DFT results

Formula	System	Method	Remark	Isotropic ¹⁷O hyperfine coupling a [MHz]	Axial ¹⁷O hyperfine coupling b (A∥ = a + 2b) [MHz]	Quadrupole coupling eQVzz/h of ¹⁷O [MHz]	Net spin on the atom (in its Voronoi cell) [electrons]
low quartz (silicon(IV) oxide)	(F_{i}–H_{i}) defect complex, charge -1, spin 1/2, about C1 symmetry, nucleus: O with 2 Si at 1.60 to 1.70 Å, 2.29 Å from the atom with the most spin	DD-PBE0 on HSE06 geometries	this charge is never the stable one	-32.7	-8.10	-5.08	0.043